zinc-blende InP, P_i center, M_tot = 0 μ_B at q = +3, M_tot = 1 μ_B at q = +2 | r²SCAN (remark: one charge is never the lowest (negative U); one vibration describes it poorly; from an extrapolated curve; such barriers missed their lab check, and real ones can be far lower) | E_b,n (classical, CC diagram, q = +3 before capture): 0.16 eV
amorphous Ga-Zn oxide (Ga:Zn = 2:1), O atom (bonded to 2 Ga and 1 Zn; 2.87 Å from the defect) at interstitial H (charge +1; as a hydroxyl; nearest metals Ga at 2.4 Å, Ga at 2.5 Å, Zn at 2.5 Å, Ga at 2.6 Å and Ga at 3.4 Å) | r²SCAN (remark: not checked against measurements; a learned potential made the glass; includes a lasting rearrangement of the glass; without the cell's charged background, about 0.2 eV higher per unit of positive charge; with the core hole its sign may differ) | O 1s BE shift (initial state only) vs. mean O BE of the defect-free film: 0.15 eV | initial-state O 1s core-level binding energy shift relative to the same atom in the defect-free structure: 0.14 eV
Y at the Σ7 (321)/[-111] symmetric tilt GB in bcc Mo, area per solute atom of 0.93 nm² | RPBE (remark: only its sign in r2SCAN was checked against measurements) | Rice-Wang change in cleavage work per impurity atom (negative when embrittling), impurity left in place on cleavage: -0.72 eV
OH-covered a-HfO2 with 6.7 OH nm⁻², reaction O-H* + Ta(NtBu)(NEt2)3 → O-Ta(NtBu)(NEt2)2* + HNEt2 (first ligand exchange), 1.19 nm² surface cell | rev-vdW-DF2//r²SCAN+rVV10 (remark: r2SCAN+rVV10 missed its lab check on barriers; a barrierless path may exist; crowded by its periodic images; one patch of a glass that a learned potential made) | activation barrier from the adsorbed state: 0.02 eV | saddle-point energy relative to the separated reactants: -1.31 eV
cyclo[C(CH3)(CHC(CH3)(O))OSi] adsorbed on Rh(100) | rev-vdW-DF2 | internal O-Si bond length of the adsorbate: 1.69 Å
WC [P-6m2], F bound to the W vacancy | PBEsol on rescaled r²SCAN geometries (remark: not checked against measurements) | base-10 logarithm of the number of vacancies per host atom needed to bind half of the fluorine atoms at 100 °C: -51.6 | base-10 logarithm of the number of vacancies per host atom needed to bind half of the fluorine atoms at 400 °C: -29.1 | base-10 logarithm of the number of vacancies per host atom needed to bind half of the fluorine atoms at 800 °C: -18.6
nitrogen dangling bond with two Si neighbours and one Ga neighbour plus an added F atom, near the interface of Si3N4 grown on the polar faces of GaN, Si3N4/GaN interface #1 (Ga-polar, (0001)), 1.4 Å on the amorphous Si3N4 side | r²SCAN (remark: one site in one model; the carrier is trapped on other atoms nearby; the site was built around H, so may be tight; a lower structure may be missing; not checked against measurements) | F passivation (binding) energy vs. interstitial F at 4.7 Å depth in amorphous Si3N4, E_F − E_V = 0 in GaN, positive if bound: -0.45 eV
gaseous TeMeBr, name: bromo(methyl)tellurium | binary-encounter-Bethe (BEB) theory on G0W0 levels//ωB97X-D3(BJ) (remark: this method missed its lab check) | peak electron-impact total ionization cross section (TICS): 13.4 Å²
h-BN, Mg_B-Mg_B complex, at the experimental lattice parameters, charge state -2 | r²SCAN | q_Bader(B) for one atom 3.5 Å from the defect center: 2.21 e | q_Bader(N) for one atom 3.6 Å from the defect center: -2.21 e | q_Bader(B) for one atom 3.9 Å from the defect center: 2.21 e
amorphous InGaZnO4, Ga atom (bonded to 5 O; 3.59 Å from the defect) at an O vacancy holding one H (charge -1; as H on metal; the missing O was bonded to 2 In and 1 Zn; nearest metals In at 1.8 Å, In at 1.9 Å, Zn at 2.2 Å, Ga at 2.8 Å and Ga at 3.0 Å) | r²SCAN (remark: not checked against measurements; a learned potential made the glass; the structure isn't a minimum in HSE06; it may ionize in a larger cell; metals trap two of the electrons, and in HSE06 such forms are almost never as stable as charge +1; without the cell's charged background, about 0.2 eV higher per unit of positive charge; with the core hole its sign may differ) | Ga 1s BE shift (initial state only) vs. mean Ga BE of the defect-free film: -0.28 eV | initial-state Ga 1s core-level binding energy shift relative to the same atom in the defect-free structure: -0.11 eV
Nb2O5 in non-crystalline form, reaction Nb-O + CH3OH → Nb-OCH3 + H-O of one molecule with one Nb-O bond, one bond selected for low E_TS, r = 3.39 Å, CN(attacked Nb) = 5 O, CN(leaving O) = 2 Nb, θ(Nb–O–Nb) = 113° and 134° relative to the bond | r²SCAN+rVV10 (remark: barely checked against measurements; a learned potential made the glass; other bonds change too; probably about 0.2 eV too low, to judge by coupled cluster on molecules; the search is unsure in glasses with a metal; the attacked bond doesn't fully break; counted from a lower form of the glass) | reaction barrier measured from the free molecule and the empty glass: -0.52 eV
Pd2Si [P-62m], diffusion of interstitial helium, maximum over directions in the (001) plane, p(He) = 1 bar, assuming infinite dilution and no compound formation | PBEsol + harmonic transition-state theory on rescaled r²SCAN geometries and vibrations (remark: not checked against measurements) | log10 permeability in atoms/(m·s) at 100 °C: -40.0 | log10 permeability in atoms/(m·s) at 400 °C: -15.1 | log10 permeability in atoms/(m·s) at 800 °C: -3.5
clean GaAs(110) slab, C atom (bonded to 3 H and Ga; C-Ga 2.01 Å; one of 2 alike) of intact adsorbed GaMe3, adsorbed at an areal density of 0.74/nm² | HSE06 ΔSCF on r²SCAN+rVV10 geometries (remark: its lab check passed, but had no case like this; at best metastable, as a reacted form is lower) | BE(C 1s) relative to E_vac of the surface prior to adsorption (single-line experimental calibration): 288.12 eV
gaseous RuF(CO), name: carbonylfluororuthenium | binary-encounter-Bethe (BEB) theory on Hartree-Fock orbitals with an ωB97M-V threshold (remark: not checked against measurements; its ionization threshold is unsure) | total ionisation cross section σ_ion for 10 eV electrons: 0.0433 Å² | total ionisation cross section σ_ion for 12 eV electrons: 0.306 Å²
a free-standing (101) film of 6 cation layers cut from anatase (I41/amd) TiO2, 2×1 cell, bare, doped with 2 Lu for Ti and 1 O vacancy per 39 Å² cell, dopants in the second cation layer | r²SCAN on r²SCAN+rVV10 geometries (remark: not checked against measurements) | solution energy (taking up bixbyite Lu2O3 and giving off rutile TiO2): 1.017 eV per Lu | change in vacuum-level offset upon doping (face nearer the dopants minus far face): -0.34 eV
reaction AlH3(N(CH3)3)* → AlH3* + N(CH3)3* on Al-terminated γ-TiAl(110) precovered with 8.8 Cl per nm², surface cell area 1.37 nm² | rev-vdW-DF2 (remark: this method missed its lab check on clean surfaces' barriers; the surface itself rearranges; the layer rearranges into a lower form than its reference; an adsorbed state may be short-lived; it may split as it lands; the layer has a lower arrangement that the search missed; counts from the reactant's rearranged layer; the search may have missed a lower arrangement of the layer; may include a further rebuilding of the surface; the layer is metastable; only an estimate, as no saddle converged) | energy barrier for the surface reaction from the adsorbed initial state: 1.14 eV
rocksalt AlN co-doped with 4.17% Zn on the cation sublattice and 4.17% O on the anion sublattice, 0 GPa, Al46Zn2N46O2 quasirandom supercell, single configuration | DFT-LDA (remark: the same calculation in r2SCAN+rVV10 missed its lab check) | ΔE relative to wurtzite: 214.6 meV per formula unit
the gas-phase protolysis HfI4 + H2O2 → Hf(OOH)I3 + HI | PW6B95-D3(BJ)//ωB97X-D3(BJ) (remark: the same calculation in ωB97M-V missed its lab check on transition metals' reaction enthalpies) | H(products) − H(reactants) at 298 K: -8.7 kJ/mol
α-cristobalite SiO2 (101) with silanol number α_OH = 4.9 nm⁻² (single silanols), N atom (in C8H17N2Ni; bonded to 2 C and Ni; accepting an H bond from O; one of 2 alike) of the adsorbed product of the step O-H* + Ni(iPr-amd)2 → O-Ni(iPr-amd)* + HiPr-amd (iPr-amd = N,N'-diisopropylacetamidinato), adsorbed at an areal density of 0.61/nm² | PBEsol ΔSCF on r²SCAN+rVV10 geometries (remark: its lab check passed, but had no case like this; the product may have lower forms) | BE(N 1s) relative to E_vac of the surface prior to adsorption (single-line experimental calibration): 403.85 eV
hydroxylated hexagonal La2O3(0001), with 10.0 OH per nm², adsorbed product of the step O-H* + O-Ti(NMe2)3* → (O)2Ti(NMe2)2* + HNMe2 (earlier: Ti(NMe2)4 binds at O-H and loses NMe2 as HNMe2), coverage 0.83 per nm² | r²SCAN on r²SCAN+rVV10 geometries (remark: one of several forms of this termination; the surface is metastable, as it has a lower form; the product may have lower forms) | ΔE_vac (adsorbate-covered minus adsorbate-free surface): 0.24 eV
a C dangling bond (backed by three Si) near the interface of SiO2 on the polar faces of 4H-SiC, 0.8 Å into the 4H-SiC from interface 2, the C face, (000-1), of 4H-SiC against SiO2, total charge 0, reaction: C-H + HF → C-F + H2 | r²SCAN (remark: one path at one site in one model; an end point may not be fully relaxed; not checked against measurements) | transition-state energy E_TS referenced to the isolated neutral passivated dangling bond and HF(g): 4.78 eV | final-state energy relative to the isolated neutral passivated site and gas-phase HF: 1.92 eV | reaction energy from isolated reactants to isolated products: 1.86 eV
Ge-I, Sb_Ge-V_Ge complex, at the measured lattice, charge 0, spin 1/2, about Cs symmetry, nucleus: Sb with 3 Ge at 2.64 to 2.66 Å, part of the defect, 3.56 Å from the atom with the most spin | HSE (remark: the isotropic part lacks core polarization) | smallest-magnitude principal value of the ¹²¹Sb hyperfine tensor: 300 MHz | intermediate-magnitude principal value of the ¹²¹Sb hyperfine tensor: 329 MHz | antimony-121 hyperfine interaction principal value of greatest magnitude: 347 MHz
otherwise H-covered Si(110), band of the Ge-Cl stretch of Cl bonded to Ge (one mode per cell) at the reacting site after the step SiHCl3(g) → SiHCl2* + Cl* (at two bonded surface atoms (bare Ge and bare Ge)), 1.3 nm² cell | GGA-PBEsol (remark: the product may have lower forms) | mean length of the bonds involved in the stretch: 2.202 Å
ZrN [Fm-3m], nickel on a zirconium site at a coherent twin boundary on (111) passing through the cation plane | r²SCAN | net atomic charge of Ni from Bader analysis, site nearest the fault plane: 0.31 e | nearest-neighbour distance of Ni at the site closest to the fault plane: 2.032 Å | nickel Bader net charge away from the fault (bulk-like site): 0.36 e | nearest-neighbor distance of Ni far from the fault: 2.001 Å | defect relaxation volume away from the fault, in the bulk-like region: -0.7 Å³